Calculated properties

Compound & Symmetry & Functional & Net magnetic moment [μB/atom] \\
\hline
La$_{5}$Ge$_{8}$ & Fdd2 & HSE06 & 0.00 \\
U$_{2}$TiC$_{2}$ & I4/mmm & r2SCAN & 0.00 \\